Calculations on an In atom (neighbours O at 2.12, 2.17, 2.38, 2.42 and 2.47 Å; nearest metal Ga at 3.01 Å; 2.26 Å from the defect) with the most spin in its sphere at an O vacancy holding one H (charge 0; as H on metal; the missing O was bonded to 2 In, 1 Ga and 1 Zn; nearest metals In at 2.1 Å, Zn at 2.2 Å, In at 2.3 Å, Ga at 3.2 Å and Ga at 3.4 Å) in InGaZnO$_{4}$ (amorphous, quench rate = 270 K/ps) with LAK on r²SCAN geometries (remark: a learned potential made the glass; it may ionize in a larger cell; this form is never the stable one in HSE06) yield a spin-up minus spin-down s-electron count in the atomic PAW sphere of 0.224 electrons, an α minus β p-electron population in the atom's PAW sphere of 0.067 electrons and a d spin density integrated over the atom's PAW sphere of -0.002 electrons.